Computed values

We ran vdW-DF-cx on Cl substituting for B in PdNi2B in Cmcm (1 in 6) (remark: doubtful: it includes the strain energy of another functional's geometry) and found that its energy of substitution is 2.51 eV.